crystal  symmetry  case  functional  remark  result
methyl-modified amorphous SiO2 (SiOCH surrogate, 2.8 Si-CH3 and 1.4 OH groups/nm²) with O-H* converted to O-WF5* by WF6 through HF elimination  -  reaction WF5* + H2 → WHF4* + HF, cell footprint 1.45 nm², gas pressure set to 10 Pa  transition-state theory on rev-vdW-DF2//r2SCAN+rVV10  not checked against measurements; one patch of a glass that a learned potential made; the slab may have a lower form  Arrhenius activation energy at 250 °C, relative to the adsorbed state 1.78 eV; log10(k/s⁻¹) from the adsorbed state at 250 °C -7.7; log10 of the rate constant of the reverse reaction in s⁻¹ at 250 °C 10.2; log10 of the fraction of impinging molecules that react at 250 °C -20.0
gas-phase EI fragmentation MoHF + e⁻ → [MoH]⁺ + F + 2e⁻  -  -  B2GP-PLYP-D3(BJ)//ωB97X-D3(BJ)  not checked against measurements  thermochemical threshold at 0 K 12.60 eV
CH3C(CH)CHC(CH2)CH3* + O* -> CH3C(C)CHC(CH2)CH3* + OH* on Ru (0001)  -  -  harmonic transition-state theory on r2SCAN+rVV10//rev-vdW-DF2  the same calculation in rev-vdW-DF2 missed its lab check on barriers  log10 of the forward rate constant in s⁻¹ at 200 °C, per site at unit coverages -1.9; log10 of the forward rate constant in s⁻¹ at 300 °C, per site at unit coverages 0.8; log10 of the forward rate constant in s⁻¹ at 400 °C, per site at unit coverages 2.7; log₁₀(k_−1/s⁻¹), reverse step, per site with θ = 1 for each reacting adsorbate, T = 300 °C 3.3
Ir(111)-(2×2) with 0.25 ML of O in fcc sites  -  C atom (bonded to 3 H and Si; C-Si 1.90 Å) of intact adsorbed SiMe4, θ = 0.98 nm⁻²  RPBE ΔSCF on r2SCAN+rVV10 geometries  not checked against measurements  core-level C 1s binding-energy shift (relative to C bonded to 3 H and Si in gaseous SiMe4, after adding the adsorbate-free surface's work function) -1.07 eV
clean NiSi(010) (Pnma setting, b the shortest axis)  -  Al atom (bonded to 3 Cl, and to Si of the surface) of intact adsorbed AlCl3, θ = 0.89 nm⁻²  r2SCAN ΔSCF on r2SCAN+rVV10 geometries  its lab check passed, but had no case like this; the thin slab distorts; the surface is metastable, as it has a lower form; its calibration, in a metal, may not carry over  binding energy of the Al 2p3/2 photoemission line (zero at the Fermi level, calibrated using one measured line) 74.15 eV
zinc-blende GeSi  -  strontium at the silicon position  HSE06  not converged with the cell's size  (+/0) level relative to the valence band maximum 0.23 eV; donor ionization energy (+/0) 0.86 eV
CH3CH2CH2* dissociation to CH3CHCH2* and H* on the Mo/N termination of β-Mo2N(001)  -  -  optB88-vdW//rev-vdW-DF2  not checked against measurements  surface reaction energy ΔE, each adsorbate in its own cell -0.25 eV
Cl⁻ + IrBr⁺ ion-pair channel of gas-phase IrClBr under electron impact  -  -  PBE0-D3(BJ)//ωB97X-D3(BJ)  not checked against measurements  thermochemical threshold at 0 K 9.26 eV
the reaction SiCl* → Cl* + Si* on Mo(110)  -  -  rev-vdW-DF2  not checked against measurements  surface reaction energy ΔE, each adsorbate in its own cell -0.86 eV
polar orthorhombic (Pca21) Hf0.5Zr0.5O2 with Ge on 6.25% of the cation sites  -  film orientation (111), biaxial strain +2%, one Hf15Zr15Ge2O64 SQS, switching path: uniform, via Pbcm, oxygen through the cation planes  LDA  not checked against measurements  polarization switching barrier 186.2 meV per formula unit; ΔE(reversed − initial), same dopant site occupancy 9.0 meV per formula unit; spontaneous polarization Ps (half the switched charge along c) 79.7 μC/cm²
organosilicate glass (SiCOH) with CH3/Si = 1/3 (Si30C10O55H30 model)  -  reaction Si-O + H2O → Si-OH + H-O of one molecule with one Si-O bond, single typical site: bond length 1.6 Å, Si under attack with 4 O neighbors, departing O with 2 Si neighbors and a bond angle of 164°  PBE0-D3(BJ) on r2SCAN+rVV10 geometries  the same calculation in r2SCAN+rVV10 missed its lab check on reaction energies; the glass is a bond-switching model  reaction energy relative to the gas-phase molecule and the pristine glass (negative = exothermic) 0.45 eV
gas-phase dissociative electron attachment e⁻ + HfF2(NMe2) → HfF(NMe2) + F⁻  -  -  B2GP-PLYP-D3(BJ)//ωB97X-D3(BJ)  not checked against measurements  thermochemical threshold at 0 K 3.39 eV
Si(100)-(2×1):Cl surface (one Cl per dimer atom) after substitution of F for Cl at 6.8 sites/nm²  -  recoil ejection of F from the surface, one trajectory with 6.915 eV imparted along the outward normal to the topmost atom, F, held to the surface by 1 F-Si bond, 1.18 nm² surface cell at 0 K  r2SCAN molecular dynamics  -  max. F restoring force 4.15 eV/Å; upward displacement of the F atom at maximum force 0.45 angstrom; off-normal flight angle at the point of F escape 20 deg; lateral KE of the ejected F as it comes clear 0.08 eV; instantaneous kinetic energy of the substrate atoms as the F breaks clear 0.34 eV; displacement of the most displaced slab atom as the fluorine atom clears the surface 0.49 angstrom
cubic diamond (carbon)  -  substitutional mercury, global-minimum configuration found for each charge state  HSE06  -  ΔEf (q = -1, EF = E_VBM) at a hydrostatic volume change ΔV/V0 = -1.5% 759 meV; ΔEf (q = -1, EF = E_VBM) at a hydrostatic volume change ΔV/V0 = +1.5% -740 meV; formation energy shift for q = -1 at EF = EV under -2% in-plane biaxial strain on (001), energetically preferred orientation 1550 meV; formation energy shift for q = -1 at EF = EV under +2% in-plane biaxial strain on (001), energetically preferred orientation -2159 meV; E_form(ε = -1%) − E_form(ε = 0), uniaxial σ ∥ [110], q = -1, EF = EV, lowest-energy orientation 303 meV; E_form(ε = +1%) − E_form(ε = 0), uniaxial σ ∥ [110], q = -1, EF = EV, lowest-energy orientation -544 meV
wz-AlN with a cation-site Gd concentration of 4.17%  -  cell and ions relaxed to zero stress, one Al46Gd2N48 SQS cell, single ferroelectric domain  r²SCAN  not checked against measurements  stiffness matrix element C11 379 GPa; stiffness matrix element C12 136 GPa; stiffness matrix element C13 109 GPa; stiffness matrix element C33 358 GPa; stiffness matrix element C44 113 GPa
an O vacancy with 2 N in place of 2 O beside it near the interface of amorphous SiO2 on amorphous InGaZnO4 (model 2)  -  2.3 Å into the amorphous InGaZnO4 from interface 1  HISS  one site in one model; the defect moves or rebonds away from this site; an unsure charge correction; a lower structure may be missing; a nearby site is lower; a lower state of another sort isn't counted; includes a wider rearrangement of the stack; its depth differs with its charge; not checked against measurements  defect passivation energy versus isolated N2 and O2 molecules, negative if exothermic, EF at mid-gap of amorphous InGaZnO4 6.62 eV
gaseous CF3CFCH  -  -  ωB97M-V//ωB97X-D3(BJ)  not checked against measurements  electron affinity E(optimized neutral) − E(optimized anion) 2.34 eV
SnO2 (P42/mnm) with F on 3.12% of the O sites (1.7×10²¹ cm⁻³)  -  periodic array of neutral dopants, at the undoped r2SCAN lattice, no spin-orbit coupling  HSE06 on r2SCAN geometries  not checked against measurements  Fermi level relative to the conduction band minimum in the rigid-band model of the undoped host with the same number of electrons 1.620 eV; rigid-band density of states at the Fermi level of the undoped host at the same electron concentration 2.1e+21 per eV per cm³
polar o-Hf0.5Zr0.5O2 with 6.25% of the cations replaced by Y and 1.56% of the O sites left vacant as compensation  -  (111)-oriented film, ε = +2% (biaxial), one Hf15Zr15Y2O63 special quasirandom structure, monodomain, x1 along the long cell axis, x3 along P referenced to fluorite  r2SCAN+rVV10  not checked against measurements  stiffness matrix element C11 305 GPa; stiffness matrix element C22 368 GPa; stiffness matrix element C33 368 GPa; stiffness matrix element C23 113 GPa; stiffness matrix element C13 84 GPa; stiffness matrix element C12 110 GPa
gas-phase reaction RuCl3 + H2 → RuHCl2 + HCl  -  -  CCSD(T)//PBE0-D3(BJ)  not checked against measurements; the program warned about an electronic state  reaction enthalpy change, ΔH_rxn (298 K) -15.5 kJ/mol
InAs  F-43m  Y on In's site at the intrinsic stacking fault on (111), charge 0, relative to its site in the bulk  r2SCAN (VASP)  not checked against measurements  site energy at 0.4 Å from the fault center toward the cation face (hexagonal stacking) -0.109 eV; relative defect energy ΔE at a hexagonal (h) site 3.1 Å from the fault mid-plane towards the anion-polar face -0.063 eV; segregation energy in a cubic-stacked layer 4.0 Å from the fault centre towards the cation face -0.056 eV; segregation energy in a cubic-stacked layer 11.1 Å from the fault centre towards the cation face -0.001 eV
the gas-phase dissociative electron attachment e⁻ + TiF3(NH2) → TiF2(NH2)⁻ + F  -  -  PBE0-D3(BJ)//ωB97X-D3(BJ)  not checked against measurements; a ground state's spin is unsure  thermochemical threshold at 0 K 5.23 eV
reaction NiCp(NO)* + H* → Ni(NO)* + CpH* on Ni-terminated δ-Ni2Si(100) (axes b < a < c)  -  -  harmonic transition-state theory on RPBE//rev-vdW-DF2  the saddle is only one stage's, and another may be higher; DFT didn't follow the whole path  log10 of the forward rate constant in s⁻¹ at 200 °C, per site at unit coverages 6.2; log10 of the forward rate constant in s⁻¹ at 300 °C, per site at unit coverages 7.4; log10 of the forward rate constant in s⁻¹ at 400 °C, per site at unit coverages 8.1; log₁₀(k_−1/s⁻¹), reverse step, per site with θ = 1 for each reacting adsorbate, T = 300 °C 4.5
a-InGaZnO (In:Ga:Zn = 4:1:1)  -  In atom (bonded to 6 O; 3.75 Å from the defect) at an O vacancy (charge +2; the missing O was bonded to 3 In and 1 Ga; nearest metals In at 2.2 Å, In at 2.4 Å, Ga at 2.6 Å, In at 2.8 Å and In at 3.8 Å)  r²SCAN  not checked against measurements; a learned potential made the glass; without the cell's charged background, about 0.2 eV higher per unit of positive charge; with the core hole its sign may differ  initial-state chemical shift of the In 1s binding energy from its mean in the defect-free film -0.33 eV; initial-state contribution to the In 1s binding energy shift, referenced to the same atom with no defect present 0.09 eV
bare TiN(100) slab  -  reaction [C2H5O]* + Hf(NMe2)4 → NMe2* + [C2H5O]Hf(NMe2)3 (Hf(NMe2)4 = tetrakis(dimethylamido)hafnium) at a full inhibitor layer of ethanol (bound by EtOH → C2H5O* + ½ H2; 6.7 per nm²), less one molecule per cell,, cell footprint 1.78 nm², gas pressure set to 10 Pa  transition-state theory on r2SCAN+rVV10  not checked against measurements; other bonds change too; with estimated vibrations  log10(r_net / s⁻¹) per site at 150 °C, competing reactions neglected -25.7; log10(r_net / s⁻¹) per site at 250 °C, competing reactions neglected -22.2; log10(r_net / s⁻¹) per site at 350 °C, competing reactions neglected -19.8
Y2Si2O7 with an amorphous structure  -  reaction Y-O + HF → Y-F + H-O of one molecule with one Y-O bond, one 2.41 Å bond, chosen for its low-lying saddle point, between the attacked Y (bonded to 8 O) and the leaving O (bonded to 1 Si and 3 Y, at 96°, 101° and 151° to the bond)  r2SCAN+rVV10  a learned potential made the glass; the molecule falls apart with no barrier; the attacked bond doesn't fully break  computed Γ–Γ gap of the periodic cell in the product configuration 4.85 eV
gaseous HfCl3(OSiH3)⁺  -  doublet, cation of: trichloro(siloxo)hafnium  ωB97X-D3(BJ)  -  Hirshfeld atomic charge of Hf 0.79 e; q_Hirshfeld per Cl atom -0.11 e; Hirshfeld charge on the siloxo ligand 0.55 e; integrated spin density on the Hf atom (Hirshfeld partitioning) 0.00; Hirshfeld spin on each Cl 0.00; Hirshfeld spin population on the siloxo ligand 0.99
bare rutile SnO2(110)  -  ordered monolayer of the thiol C8H18S (R-SH → RS* + H*, R = octyl, H* on a surface anion), areal density 3.11 nm⁻², 2-molecule supercell  r2SCAN+rVV10 on rev-vdW-DF2 geometries  this kind of calculation missed its lab check; sensitive to the slab's thickness; such changes were mostly too negative  coating-induced work function change Δφ from the vacuum level shift under flat-band conditions -1.39 eV
a Si dangling bond (backed by one Ge, one O and one Si) with added F near the interface of HfO2/SiO2 on Si0.75Ge0.25(001) strained to Si  -  0.6 Å into the Si0.75Ge0.25 from interface 1, the upper (001) face of Si0.75Ge0.25 against SiO2  HSE06  one site in one model; the site was built around H, so may be tight; a lower structure may be missing; not checked against measurements  binding energy (positive if bound) relative to interstitial F 6.5 Å into the Si0.75Ge0.25 (Fermi level at the VBM of Si0.75Ge0.25) 2.63 eV; binding energy (positive if bound) relative to interstitial F 6.5 Å into the Si0.75Ge0.25 (Fermi level at mid-gap of Si0.75Ge0.25) 3.36 eV; binding energy (positive if bound) relative to interstitial F 6.5 Å into the Si0.75Ge0.25 (Fermi level at the CBM of Si0.75Ge0.25) 3.25 eV
gas-phase dissociative ionization e⁻ + Rh(hfac)(CO) → Rh(hfac) + CO⁺ + 2 e⁻  -  hfac: hexafluoroacetylacetonato  r2SCAN-D4//ωB97X-D3(BJ)  not checked against measurements; a ground state's spin is unsure  thermochemical threshold at 0 K 16.40 eV
monoclinic hafnium oxide  P2_1/c, #14  hydrogen-nitrogen pair (H_i–N_i), μ_tot(q = -1) = 1 μB, μ_tot(q = -2) = 0 μB, q = -2 in a metastable atomic configuration  r²SCAN  one charge is never the lowest (negative U); the same atoms are lower as another defect; the host also self-traps holes; such energies were too low in their lab check  vertical emission energy for radiative capture of a hole by the defect in charge state -2 0.74 eV; vertical excitation energy from the VBM to the defect level, initial charge state -1 3.75 eV
gas-phase reaction InMe2(NHEt) → InHMe2 + HN=CHMe  -  -  transition-state theory on ωB97M(2)//PBE0-D3(BJ)  not checked against measurements  decadic logarithm of k∞ in s⁻¹ at a temperature of 200 °C -2.2; decadic logarithm of k∞ in s⁻¹ at a temperature of 300 °C 0.5; decadic logarithm of k∞ in s⁻¹ at a temperature of 400 °C 2.4